Calculated properties

| Compound | System | Functional | Remark | Average energy of the next-to-lowest minority-spin V d band within the conduction band, from the valence band edge [eV] | Lowest energy of the second-lowest minority-spin V-d-like band in the conduction band above the valence band maximum [eV] | E_max of the second-lowest minority-spin V d level in the CB, referenced to the valence band maximum [eV] | Fractional occupancy of the second-lowest V d-derived level in the conduction band, minority spin [%] | Localisation on V of the next-to-lowest minority-spin V d level in the conduction band [%] |
|---|---|---|---|---|---|---|---|---|
| HfS2 (P-3m1) with 4.17% of the Hf sites occupied by V (6.2×10²⁰ cm⁻³) | non-SOC calculation, bulk layered phase, ordered array of charge-neutral dopants, undoped lattice constants from r2SCAN+rVV10 | LAK on r²SCAN+rVV10 geometries | not checked against measurements | 3.04 | 2.88 | 3.25 | 0.0 | 38 |